Computed values

At the r2SCAN level, Rb3NCl6 in Immm shows a net moment of 0.0 μB/atom.

According to r2SCAN, Li6MgSn2 in P-3m1, #164 has a net moment of 0.0 μB/atom.

At the r2SCAN level, Pd3Al in Pm-3m, #221 shows a net moment of 0.0 μB/atom.

According to r2SCAN, KCrN2H2 in R-3m, #166 has a net moment of 0.0 μB/atom.

At the r2SCAN level, Hf9Re4As in P63/mmc, #194 shows a net moment of 0.0 μB/atom.

According to r2SCAN, Ti3Fe3CoAl in R3m, #160 has a net moment of 0.0 μB/atom.

At the r2SCAN level, La2Mn2O3S2 in I4/mmm, #139 shows a net moment of 0.0 μB/atom.

At the r2SCAN level, alpha-BaAl2Ge2 shows a net moment of 0.0 μB/atom.

At the r2SCAN level, MgPt3O6 in Cmmm, #65 shows a net moment of 0.0 μB/atom.

According to vdW-DF3-opt2, BiIrS in Pca21 has a net moment of 0.0 μB/atom.

According to r2SCAN, K2CuCd2O2(CO3)2 in Cmce, #64 has a net moment of 0.0 μB/atom.

At the r2SCAN level, Eu3Pt7B2 in R-3m, #166 shows a net moment of 1.7 μB/atom.

At the PBE level, Se in C2/c shows a net moment of 0.0 μB/atom.

At the r2SCAN+U level, KLaCoO4 in P4/nmm, #129 (remark: the magnetic order is undecided) shows a net moment of 0.0 μB/atom.

At the r2SCAN+rVV10 level, SrHfP2 in R-3m, #166 shows a net moment of 0.0 μB/atom.

According to PBE, Sc3Ni in P6322 has a net moment of 0.0 μB/atom.

At the r2SCAN level, Na2FeCuAs2 in Ibam, #72 shows a net moment of 0.0 μB/atom.

According to r2SCAN, HgF2 in I41/amd, #141 has a net moment of 0.0 μB/atom.

According to r2SCAN, C14 Laves phase Na2Ba in P63/mmc has a net moment of 0.0 μB/atom.

According to r2SCAN, Cu4B4S7 in C2, #5 has a net moment of 0.0 μB/atom.

At the r2SCAN level, SrAl2Sn2 in P-3m1, #164 shows a net moment of 0.0 μB/atom.

According to PBE, PrRu2In2B in P4/mmm, #123 (remark: 4f moments left out) has a net moment of 0.0 μB/atom.

At the r2SCAN+rVV10 level, NaAgCrO4 in Cmcm, #63 shows a net moment of 0.0 μB/atom.

At the r2SCAN level, BaPd2Pb2 in C2/m, #12 shows a net moment of 0.0 μB/atom.